hexagonal Mo2SeS3 (space group P-6m2) was studied in r2SCAN+rVV10 shifted to the HSE06 gap, where its computed offset of the absorption onset above the band gap equals 0.69 eV, its E_onset (direct absorption, α = 10/μm) equals 2.06 eV, its direct optical absorption coefficient α at λ = 589 nm equals 11 per μm and its ideal solar conversion efficiency of a 0.5 micron thick PV cell without phonon-assisted absorption equals 14.9 %.

rhombohedral ZnSe (space group R3m) was studied in r2SCAN shifted to the HSE06 gap, where its computed offset of the absorption onset above the band gap equals 0.05 eV, its E_onset (direct absorption, α = 10/μm) equals 3.87 eV, its direct optical absorption coefficient α at λ = 589 nm equals 0.00 per μm and its ideal solar conversion efficiency of a 0.5 micron thick PV cell without phonon-assisted absorption equals 12.2 %.

BaPdCr2O8 (space group P-3) was studied in r2SCAN shifted to the HSE06 gap, where its computed offset of the absorption onset above the band gap equals 0.46 eV, its E_onset (direct absorption, α = 10/μm) equals 2.84 eV, its direct optical absorption coefficient α at λ = 589 nm equals 0.00 per μm and its ideal solar conversion efficiency of a 0.5 micron thick PV cell without phonon-assisted absorption equals 6.0 %.

Within r2SCAN shifted to the HSE06 gap with spin–orbit coupling, orthorhombic ThH2Po (space group Pmmn) is found to have a computed offset of the absorption onset above the band gap of 0.26 eV, an E_onset (direct absorption, α = 10/μm) of 1.81 eV, a direct optical absorption coefficient α at λ = 589 nm of 32 per μm and an ideal solar conversion efficiency of a 0.5 micron thick PV cell without phonon-assisted absorption of 10.3 %.

Ca8P5Cl (space group I-4) was studied in r2SCAN shifted to the HSE06 gap, where its computed offset of the absorption onset above the band gap equals 0.19 eV, its E_onset (direct absorption, α = 10/μm) equals 2.78 eV, its direct optical absorption coefficient α at λ = 589 nm equals 0.00 per μm and its ideal solar conversion efficiency of a 0.5 micron thick PV cell without phonon-assisted absorption equals 11.1 %.

Within r2SCAN+U+rVV10 shifted to the HSE06 gap, orthorhombic FeI3Cl4 (space group Imm2) is found to have a computed offset of the absorption onset above the band gap of 0.45 eV, an E_onset (direct absorption, α = 10/μm) of 2.73 eV, a direct optical absorption coefficient α at λ = 589 nm of 0.060 per μm and an ideal solar conversion efficiency of a 0.5 micron thick PV cell without phonon-assisted absorption of 13.6 %.

Within r2SCAN shifted to the HSE06 gap, tetragonal Cd2GeSiP4 (space group I-4) is found to have a computed offset of the absorption onset above the band gap of 0.28 eV, an E_onset (direct absorption, α = 10/μm) of 2.73 eV, a direct optical absorption coefficient α at λ = 589 nm of 0.040 per μm and an ideal solar conversion efficiency of a 0.5 micron thick PV cell without phonon-assisted absorption of 14.7 %.

Within r2SCAN+rVV10 shifted to the HSE06 gap, tetragonal K2RaSnTe4 (space group I-42m) is found to have a computed offset of the absorption onset above the band gap of 0.72 eV, an E_onset (direct absorption, α = 10/μm) of 2.55 eV, a direct optical absorption coefficient α at λ = 589 nm of 0.35 per μm and an ideal solar conversion efficiency of a 0.5 micron thick PV cell without phonon-assisted absorption of 12.8 %.

Within r2SCAN+U shifted to the HSE06 gap, triclinic Mg3V5O4(BO3)4 (space group P1) is found to have a computed offset of the absorption onset above the band gap of 0.01 eV, an E_onset (direct absorption, α = 10/μm) of 1.38 eV, a direct optical absorption coefficient α at λ = 589 nm of 0.45 per μm and an ideal solar conversion efficiency of a 0.5 micron thick PV cell without phonon-assisted absorption of 22.7 %.

Within r2SCAN shifted to the HSE06 gap, monoclinic K2Rh2NpS6 (space group C2/m) is found to have a computed offset of the absorption onset above the band gap of 0.18 eV, an E_onset (direct absorption, α = 10/μm) of 2.65 eV, a direct optical absorption coefficient α at λ = 589 nm of 0.00 per μm and an ideal solar conversion efficiency of a 0.5 micron thick PV cell without phonon-assisted absorption of 15.4 %.

CuInZrSe3 (space group P21/m) was studied in r2SCAN shifted to the HSE06 gap, where its computed offset of the absorption onset above the band gap equals 0.43 eV, its E_onset (direct absorption, α = 10/μm) equals 2.29 eV, its direct optical absorption coefficient α at λ = 589 nm equals 6.5 per μm and its ideal solar conversion efficiency of a 0.5 micron thick PV cell without phonon-assisted absorption equals 18.4 %.

Within r2SCAN+rVV10 shifted to the HSE06 gap, monoclinic AgBSe2 (space group P21) is found to have a computed offset of the absorption onset above the band gap of 0.45 eV, an E_onset (direct absorption, α = 10/μm) of 2.79 eV, a direct optical absorption coefficient α at λ = 589 nm of 0.92 per μm and an ideal solar conversion efficiency of a 0.5 micron thick PV cell without phonon-assisted absorption of 20.3 %.

triclinic C8H8O2S2 (space group P-1) was studied in r2SCAN+rVV10 shifted to the HSE06 gap, where its computed offset of the absorption onset above the band gap equals 0.08 eV, its E_onset (direct absorption, α = 10/μm) equals 2.32 eV, its direct optical absorption coefficient α at λ = 589 nm equals 6.4 per μm and its ideal solar conversion efficiency of a 0.5 micron thick PV cell without phonon-assisted absorption equals 22.2 %.

Within r2SCAN shifted to the HSE06 gap with spin–orbit coupling, rhombohedral Tl2PbTe2 (space group R-3m) is found to have a computed offset of the absorption onset above the band gap of 0.00 eV, an E_onset (direct absorption, α = 10/μm) of 0.99 eV, a direct optical absorption coefficient α at λ = 589 nm of 79 per μm and an ideal solar conversion efficiency of a 0.5 micron thick PV cell without phonon-assisted absorption of 2.6 %.

wurtzite-stannite Cu2HgGeS4 was studied in r2SCAN shifted to the HSE06 gap, where its computed offset of the absorption onset above the band gap equals 0.04 eV, its E_onset (direct absorption, α = 10/μm) equals 2.43 eV, its direct optical absorption coefficient α at λ = 589 nm equals 6.7 per μm and its ideal solar conversion efficiency of a 0.5 micron thick PV cell without phonon-assisted absorption equals 31.7 %.

orthorhombic BaAgNpSe3 (space group Cmcm) was studied in r2SCAN+rVV10 shifted to the HSE06 gap, where its computed offset of the absorption onset above the band gap equals 0.34 eV, its E_onset (direct absorption, α = 10/μm) equals 2.56 eV, its direct optical absorption coefficient α at λ = 589 nm equals 5.4 per μm and its ideal solar conversion efficiency of a 0.5 micron thick PV cell without phonon-assisted absorption equals 23.3 %.

monoclinic LaGeN2 (space group C2/c) was studied in r2SCAN shifted to the HSE06 gap, where its computed offset of the absorption onset above the band gap equals 0.12 eV, its E_onset (direct absorption, α = 10/μm) equals 3.01 eV, its direct optical absorption coefficient α at λ = 589 nm equals 0.00 per μm and its ideal solar conversion efficiency of a 0.5 micron thick PV cell without phonon-assisted absorption equals 16.0 %.

monoclinic CsNpPuO6 (space group C2/m) was studied in r2SCAN shifted to the HSE06 gap, where its computed offset of the absorption onset above the band gap equals 0.27 eV, its E_onset (direct absorption, α = 10/μm) equals 3.28 eV, its direct optical absorption coefficient α at λ = 589 nm equals 0.00 per μm and its ideal solar conversion efficiency of a 0.5 micron thick PV cell without phonon-assisted absorption equals 9.5 %.

tetragonal Ba2Bi (space group P4/nmm) was studied in r2SCAN+rVV10 shifted to the HSE06 gap, where its computed offset of the absorption onset above the band gap equals 0.29 eV, its E_onset (direct absorption, α = 10/μm) equals 1.04 eV, its direct optical absorption coefficient α at λ = 589 nm equals 14 per μm and its ideal solar conversion efficiency of a 0.5 micron thick PV cell without phonon-assisted absorption equals 7.8 %.

Within r2SCAN+rVV10 shifted to the HSE06 gap, fülöppite Pb3Sb8S15 is found to have a computed offset of the absorption onset above the band gap of 0.15 eV, an E_onset (direct absorption, α = 10/μm) of 2.51 eV, a direct optical absorption coefficient α at λ = 589 nm of 0.00 per μm and an ideal solar conversion efficiency of a 0.5 micron thick PV cell without phonon-assisted absorption of 14.8 %.

Within r2SCAN+rVV10 shifted to the HSE06 gap, SnPo (space group R3m) is found to have a computed offset of the absorption onset above the band gap of 0.03 eV, an E_onset (direct absorption, α = 10/μm) of 0.59 eV, a direct optical absorption coefficient α at λ = 589 nm of 120 per μm and an ideal solar conversion efficiency of a 0.5 micron thick PV cell without phonon-assisted absorption of 1.2 %.

Within r2SCAN+rVV10 shifted to the HSE06 gap, Tl2InP2S7 (space group C2/m) is found to have a computed offset of the absorption onset above the band gap of 0.10 eV, an E_onset (direct absorption, α = 10/μm) of 3.51 eV, a direct optical absorption coefficient α at λ = 589 nm of 0.00 per μm and an ideal solar conversion efficiency of a 0.5 micron thick PV cell without phonon-assisted absorption of 7.4 %.

Within r2SCAN shifted to the HSE06 gap, AcP5 (space group P21/m) is found to have a computed offset of the absorption onset above the band gap of 0.85 eV, an E_onset (direct absorption, α = 10/μm) of 2.23 eV, a direct optical absorption coefficient α at λ = 589 nm of 7.8 per μm and an ideal solar conversion efficiency of a 0.5 micron thick PV cell without phonon-assisted absorption of 6.8 %.

Within r2SCAN shifted to the HSE06 gap, triclinic TlSr2OsO6 (space group P1) is found to have a computed offset of the absorption onset above the band gap of 0.10 eV, an E_onset (direct absorption, α = 10/μm) of 1.10 eV, a direct optical absorption coefficient α at λ = 589 nm of 34 per μm and an ideal solar conversion efficiency of a 0.5 micron thick PV cell without phonon-assisted absorption of 27.5 %.

Within r2SCAN+U shifted to the HSE06 gap, rhombohedral CuCo2Fe3(PO4)6 (space group R3) is found to have a computed offset of the absorption onset above the band gap of 0.15 eV, an E_onset (direct absorption, α = 10/μm) of 1.88 eV, a direct optical absorption coefficient α at λ = 589 nm of 9.4 per μm and an ideal solar conversion efficiency of a 0.5 micron thick PV cell without phonon-assisted absorption of 24.6 %.

hexagonal Rb6HgS4 (space group P63mc) was studied in r2SCAN+rVV10 shifted to the HSE06 gap, where its computed offset of the absorption onset above the band gap equals 0.06 eV, its E_onset (direct absorption, α = 10/μm) equals 3.27 eV, its direct optical absorption coefficient α at λ = 589 nm equals 0.00 per μm and its ideal solar conversion efficiency of a 0.5 micron thick PV cell without phonon-assisted absorption equals 10.5 %.

Within r2SCAN+rVV10 shifted to the HSE06 gap, monoclinic Sr6Bi2AsP (space group P21/c) is found to have a computed offset of the absorption onset above the band gap of 0.14 eV, an E_onset (direct absorption, α = 10/μm) of 2.08 eV, a direct optical absorption coefficient α at λ = 589 nm of 12 per μm and an ideal solar conversion efficiency of a 0.5 micron thick PV cell without phonon-assisted absorption of 29.0 %.

Within r2SCAN+rVV10 shifted to the HSE06 gap, monoclinic Rb3Nd2TmTe6 (space group C2/m) (remark: 4f levels left out) is found to have a computed offset of the absorption onset above the band gap of 0.81 eV, an E_onset (direct absorption, α = 10/μm) of 2.83 eV, a direct optical absorption coefficient α at λ = 589 nm of 0.00 per μm and an ideal solar conversion efficiency of a 0.5 micron thick PV cell without phonon-assisted absorption of 5.6 %.

CsLiCeS3 (space group P21/m) was studied in r2SCAN+rVV10 shifted to the HSE06 gap, where its computed offset of the absorption onset above the band gap equals 0.23 eV, its E_onset (direct absorption, α = 10/μm) equals 2.80 eV, its direct optical absorption coefficient α at λ = 589 nm equals 0.00 per μm and its ideal solar conversion efficiency of a 0.5 micron thick PV cell without phonon-assisted absorption equals 12.4 %.

rhombohedral Ti3VSb2(PO4)6 (space group R3) was studied in r2SCAN+U shifted to the HSE06 gap, where its computed offset of the absorption onset above the band gap equals 0.01 eV, its E_onset (direct absorption, α = 10/μm) equals 1.01 eV, its direct optical absorption coefficient α at λ = 589 nm equals 0.00 per μm and its ideal solar conversion efficiency of a 0.5 micron thick PV cell without phonon-assisted absorption equals 17.3 %.

Within r2SCAN+U shifted to the HSE06 gap, tetragonal UV2O6 (space group P42/mnm) is found to have a computed offset of the absorption onset above the band gap of 0.07 eV, an E_onset (direct absorption, α = 10/μm) of 2.28 eV, a direct optical absorption coefficient α at λ = 589 nm of 4.5 per μm and an ideal solar conversion efficiency of a 0.5 micron thick PV cell without phonon-assisted absorption of 24.1 %.

monoclinic Tl3BS4 (space group C2) was studied in r2SCAN+rVV10 shifted to the HSE06 gap, where its computed offset of the absorption onset above the band gap equals 0.30 eV, its E_onset (direct absorption, α = 10/μm) equals 2.37 eV, its direct optical absorption coefficient α at λ = 589 nm equals 0.00 per μm and its ideal solar conversion efficiency of a 0.5 micron thick PV cell without phonon-assisted absorption equals 14.1 %.